r²SCAN run on VOF3 (I-4) finished: E_f = -2.86 eV atom⁻¹
GGA-PBE run on Al1 B6 V2 (P6/mmm, No. 191) finished: calculated bandgap = 0.00 eV
r2SCAN+U run on Fe2 Li2 Mo1 O5 (P2₁, No. 4) finished: E_f = -1.86 eV atom⁻¹
r²SCAN run on Cs2 O10 Rh2 Sn3 (C2/m, No. 12) finished: D_calc = 6.86 g cm⁻³, E_coh per atom = 4.53 eV atom⁻¹